First-principles data

According to r2SCAN meta-GGA, a Mg5Zn(001) slab (P4/mmm) (Mg-terminated, with Zn beneath) has a work function of 3.50 eV. According to r2SCAN meta-GGA, the (100) surface of Y2CuGa2 (C2/m) (ending in Cu over Y) has a work function of 3.28 eV. According to r2SCAN+rVV10, the (010) surface of Ca3YSe4 (Cmmm) (ending in CaYSe2 over Ca2Se2) has a work function of 2.12 eV. According to r2SCAN meta-GGA, a PuPt5(0001) slab (P6/mmm) (terminated by 3 Pt, with PuPt2 beneath) has a work function of 5.50 eV. At the r2SCAN meta-GGA level, the (10-10) surface of CrNb4S8 (P63/mmc) (ending in half a plane of Nb over 2 S, 2 S, CrNb2, 2 S, 2 S, 2 Nb and 2 S) shows a work function of 4.03 eV. At the r2SCAN meta-GGA level, a B27 YCu(102) slab (terminated by 2 Cu, with Y beneath) shows a work function of 3.21 eV. At the r2SCAN meta-GGA level, the (001) surface of Sr4AgZn3 (Pmm2) (ending in Sr over Ag) shows a work function of 2.41 eV. According to r2SCAN meta-GGA, a CaBiCr2O8(101) slab (I-4m2) (Ca-terminated, with 2 O beneath) has a work function of 3.44 eV.